tetragonal ZnSnAs2(100) covered by cubic GaAs(100), lattice match 3 by r²SCAN+rVV10 with dielectric-dependent hybrid r²SCAN band edges (remark: not checked against measurements) → valence offset (film less substrate) -0.19 eV, conduction offset (film less substrate) 0.54 eV
rhombohedral GeTe(11-20) covered by trigonal Mg3Nb6O11(11-20) by r²SCAN+rVV10 with HSE06 band edges (remark: this method missed its lab check) → valence offset (film less substrate) -0.16 eV
cubic SiC2N4(110) covered by cubic RbI(110) by r²SCAN+rVV10 with HSE06 band edges → valence offset (film less substrate) 1.47 eV, conduction offset (film less substrate) 0.52 eV
monoclinic As2Te3(001) covered by orthorhombic SnS(100) by r²SCAN+rVV10 with HSE06 band edges (remark: this method missed its lab check) → valence offset (film less substrate) -0.03 eV
trigonal GeO2(10-10) covered by orthorhombic BaBr2(001) by r²SCAN+rVV10 with HSE06 band edges → valence offset (film less substrate) 2.22 eV, conduction offset (film less substrate) 1.98 eV
trigonal Ba5Nb4O15(0001) covered by orthorhombic BiNbO4(010) by r²SCAN+rVV10 with HSE06 band edges (remark: this method missed its lab check) → valence offset (film less substrate) 0.00 eV, conduction offset (film less substrate) -0.08 eV
orthorhombic FeSe2(001) covered by orthorhombic TlF(100) by r²SCAN+rVV10 with HSE06 band edges → valence offset (film less substrate) -1.30 eV, conduction offset (film less substrate) 0.58 eV
R-3m NaYS2(10-14) on I-4 Cu2ZnSnSe4(001) by r²SCAN+rVV10 with HSE06 band edges → valence offset (film less substrate) -1.39 eV, conduction offset (film less substrate) 1.07 eV
orthorhombic SnS(100) covered by tetragonal SnO(001) by r²SCAN+rVV10 with HSE06 band edges (remark: this method missed its lab check) → valence offset (film less substrate) 0.38 eV, conduction offset (film less substrate) -0.51 eV
hexagonal SrTa4O11(11-20) covered by cubic Ar(111) by r²SCAN+rVV10 with HSE06 band edges → valence offset (film less substrate) -3.56 eV, conduction offset (film less substrate) 1.95 eV
I4mm BaSrTi2O6(110) [perovskite (100)] on Pnma BaCO3(101) by r²SCAN+rVV10 with HSE06 band edges → valence offset (film less substrate) 0.44 eV, conduction offset (film less substrate) -2.52 eV
I-42d AgInS2(101) on I-42d ZnGeAs2(101), fit 2 by HSE06 hybrid DFT (remark: this method missed its lab check) → valence offset (film less substrate) -0.40 eV, conduction offset (film less substrate) 0.01 eV
cubic C(110) covered by orthorhombic LiB3O5(100) by r²SCAN+rVV10 with HSE06 band edges → valence offset (film less substrate) -2.21 eV, conduction offset (film less substrate) 0.90 eV
tetragonal CdGeAs2(101) covered by tetragonal AgInS2(101), lattice match 2 by r²SCAN+rVV10 (remark: this method missed its lab check) → valence offset (film less substrate) -0.24 eV, conduction offset (film less substrate) 0.43 eV
tetragonal Cu2ZnSnS4(001) covered by cubic CaO(100) by r²SCAN+rVV10 with HSE06 band edges → valence offset (film less substrate) -1.78 eV, conduction offset (film less substrate) 2.20 eV
tetragonal PrOBr(001) covered by cubic BAs(100) by r²SCAN+rVV10 with HSE06 band edges (remark: 4f levels left out) → valence offset (film less substrate) 3.27 eV, conduction offset (film less substrate) -0.35 eV